Simulation summary

At the LDA level, Ni3In (space group Pm-3m) (+4.5% shear strain between [001] and [110]) shows a magnetic moment of 0.00 μB/atom.
According to r2SCAN+rVV10, Sr2FeNbO6 (space group #12) (uniaxial strain ∥ [010]: +2.4%, transverse dimensions constant) (remark: not the ground state) has a magnetic moment of 0.50 μB/atom.
At the revTPSS level, CrRuFe2 (space group P4/mmm) (remark: doubtful) shows a magnetic moment of 0.47 μB/atom.
At the HISS level, ZrFe5B2 (space group #71) (FM) shows a magnetic moment of 1.52 μB/atom.
At the r2SCAN level, Ta4Co3Ir3Al6 (space group #42) (Fmm2-type order, 75% pairs of dissimilar atoms) shows a magnetic moment of 0.35 μB/atom.
At the r2SCAN+rVV10 level, Mn3Si (space group #221) shows a magnetic moment of 1.82 μB/atom.
According to rMS-RPBEl, Co4PtNi4 (space group #139) (uniaxial strain ∥ [100]: +2.4%) has a magnetic moment of 1.15 μB/atom.
At the r2SCAN+D3(BJ) level, C14H20MnN2S10 (space group #2) shows a magnetic moment of 0.11 μB/atom.